DFT results

gaseous BH(NiPr2), name: (diisopropylamido)hydridoboron
functional: ωB97M-V//ωB97X-D3(BJ)
remark: not checked against measurements
adiabatic ionization energy: 5.69 eV